First-principles data

compound & space group & system & method & computed band gap [eV] \\
\hline
ZnIn$_2$SnN$_4$ & I$\bar{4}$ & - & HISS & 1.49 \\
WMoRu & P4/nmm & on the lattice of NbMoRu & DFT-HSE06 & 0.00 \\